First-principles data

Crystal  System  Theory  Shortest B–F bond length [Å]  d<sub>max</sub>(B–F) [Å]  B(adsorbate)-As(surface) bond distance [Å]  Height z (z = 0 at the top heavy atom of the adsorbate-free surface) [Å]
clean GaAs(110)  B atom (bonded to 3 F, and to As of the surface) of intact adsorbed BF3, θ = 0.74 nm⁻²  r²SCAN+rVV10  1.34  1.38  2.32  1.3